{"compound": "Ti3SiC2", "space_group": "P63/mmc", "system": "Rh migration by the interstitial mechanism", "method": "r²SCAN", "remark": "not checked against measurements", "Em in the (001) plane [eV]": 0.40, "Em (3D), upper bound [eV]": 8.52, "highest saddle-point energy along the Rh diffusion path relative to bulk Rh [eV]": 0.35}